solid Sn(C16H36N3O)2 (C16H36N3O has SMILES CC(C)(C)NCC([O-])(CNC(C)(C)C)CNC(C)(C)C), molecular crystal, space group P21/c, 4 formula units per primitive cell; rev-vdW-DF2; average Sn–O bond length: 2.111 Å; average Sn–N bond length: 2.473 Å; shortest intermolecular carbon–hydrogen contact distance: 2.75 Å; min. intermol. H-H dist.: 2.29 Å; min. intermol. C-C dist.: 3.51 Å; shortest intermolecular tin–carbon contact distance: 4.40 Å